With r2SCAN+D3(BJ), we obtain for a two-dimensional (2D) nanosheet of monoclinic Nb$_3$WSe$_8$ (space group Cm, monoclinic) (1-layer) a work function of 5.57 eV.
With SG4, we obtain for Sb$_\text{Se}$ (site 1 of 2) in a sheet of Ge$_4$SSe$_2$Te (1 of 8 replaced) (remark: doubtful) a work function of 4.18 eV.
Calculations on the (100) surface of Hf2PdGe2 (space group P4/mbm) (9.8 Å film) with mBEEF yield a work function of 3.68 eV.
Calculations on the (101) surface of tetragonal Ru$_2$IrSi$_3$ (space group P4/mmm, tetragonal) (11.2 Å thick layer) with PBEsol yield a work function of 4.86 eV.
With r2SCAN, we obtain for a two-dimensional (2D) nanosheet of trigonal Ni$_2$Al$_2$Se$_5$ (space group P$\bar{3}$m1, trigonal) (2-layer-thick film) (remark: not the ground state; doubtful) a work function of 3.87 eV.
Calculations on the (110) surface of cubic MgRuRhSi (space group F$\bar{4}$3m, cubic) (6.3 Å thick layer) with PBEsol yield a work function of 4.37 eV.
Calculations on the (101) surface of tetragonal Ti$_4$WGe$_3$ (space group I4/mcm, tetragonal) (4.5 Å thick layer) with r2SCAN+SOC yield a work function of 4.12 eV.
Calculations on a (100) film of HfPd2Cu (about 8 Å thick ({110} on the underlying tetragonal axes)) with vdW-DF-cx yield a work function of 4.44 eV.